Calculated properties

HfNiGe in F-43m
functional: GW (G0W0 from PBEsol)
theoretical band gap: 1.10 eV

cubic Na3SbSe4
functional: DFT-PBEsol
lowest optical phonon at the zone centre (negative if imaginary): 59.80 cm⁻¹